Calculations on the point defect Al_C in 4H-CSi (Wyckoff 2b site, 4-fold coordinated by Si, mean neighbour distance 1.88 Å) with HSE (remark: this charge state isn't settled) yield a shortest Al–Si separation, defect charge +2 of 2.28 angstrom, an Al dopant offset from the lattice site at q = +2 of 0.01 angstrom, a shortest Al–Si separation, defect charge +1 of 2.20 angstrom, an Al dopant offset from the lattice site at q = +1 of 0.06 angstrom, a shortest Al–Si separation, defect charge -1 of 2.18 angstrom and an Al dopant offset from the lattice site at q = -1 of 0.01 angstrom.
Calculations on the point defect Alᵢ in Si with DD-RSH-CAM yield a shortest Al–Si separation, defect charge +2 of 2.47 angstrom.